Calculated properties

lead osmium fluoride PbOsF₆ in #148 / PBEsol / energy of formation -1.87 eV/atom
Zr8Fe3Pt in C222, +2.4% shear strain between [001] and [010] / OFR2 / calculated band gap 0.00 eV
Cu₂PbSeS₂ in #9 / r2SCAN / bulk modulus 63 GPa
lanthanum silver aluminum germanide La₂Ag₃Al₄Ge in #115 / r2SCAN / energy of formation -0.44 eV/atom
Ag-Zn-Bi compound AgZnBi in #12 / HISS / calculated band gap 0.00 eV
ordered TiIn₀.₅Al₀.₅ in #123 / MACE-MPA-0 (machine-learned potential) / energy of formation -0.29 eV/atom
CF₂OS in #14, -2.25% biaxial strain in (010), no Poisson relaxation / rVV10 / energy relative to the unstrained cell 1.501 meV/atom / mean in-plane stress, positive in tension -0.768 GPa
titanium antimonide TiSb in #198 / HSE06 / bulk modulus 119 GPa
IrNi3 in C2/m / PBEsol+DMFT / largest lasting moment of a d shell in the paramagnet 0.242 μB / largest instantaneous moment of a d shell 1.054 μB / mass enhancement of the quasiparticles 1.659
C₁₄H₄S₁₂ in #2, ε_biax = -1.2% in the (010) plane / LDA / mean electron mass 2.16 m_e
C10H7Sb3 in P-1 / r2SCAN+rVV10 / volume 15.0 Å³/atom
ordered Cd₀.₆Zn₀.₄S₀.₂Se₀.₈ in #160 / r2SCAN / hole mass (harmonic mean over directions) 0.340 m_e
ordered V₃Te₀.₅Se₀.₅ in #147 / PBEsol / volume 13.5 Å³/atom
Ta-Mn-Pd compound TaMnPd₆ in #123, at 10 gigapascals / SevenNet-l3i5 (machine-learned potential) / elastic constant C44 100.1 GPa / Poisson's ratio (Hill average) 0.331 / longitudinal speed of sound in a polycrystal 5.047 km/s / transverse speed of sound in a polycrystal 2.538 km/s / elastic Debye temperature 345.7 K
CuPN₂ in #122 / PBEsol / volume 9.5 Å³/atom
V-Nb-Mo-Al compound VNb₃Mo₃Al in #146 / r2SCAN / volume 16.2 Å³/atom
lead scandium oxide Pb₃Sc₄O₉ in #146 / HLE16 / hole mass (harmonic mean over directions) 2.741 m_e
ordered Cs₀.₅Rb₀.₅Ag₃Te₂ in #12 / TPSSh / calculated band gap 2.63 eV
LiCuGa₂Se₂S₂ in #5 / PET-OMAD-S+D3(BJ) (machine-learned potential) / energy of formation -0.76 eV/atom
MgAg2SiSe4 in I-42m / PET-OMat-S (machine-learned potential) / elastic constant C44 19.12 GPa / Poisson's ratio (Hill average) 0.360 / longitudinal speed of sound in a polycrystal 3.790 km/s / transverse speed of sound in a polycrystal 1.774 km/s / elastic Debye temperature 201.2 K
ordered Hg₀.₅Zn₀.₅Te in #156 / PBEsol+D3 (remark: doubtful: it includes the strain energy of another functional's geometry) / energy of formation -0.19 eV/atom
Co-Fe compound CoFe in #12, +3% biaxial strain in (001), no Poisson relaxation / PET-OMat-S (machine-learned potential) / energy relative to the unstrained cell 1.980 meV/atom / mean in-plane stress, positive in tension -1.736 GPa
Cs-Pt-Bi compound Cs₂PtBi₂ in #63 / WC (remark: doubtful: it includes the strain energy of another functional's geometry) / energy of formation -0.36 eV/atom
MgCu₂SiS₄ in #121 / LDA / elastic Debye temperature 369.7 K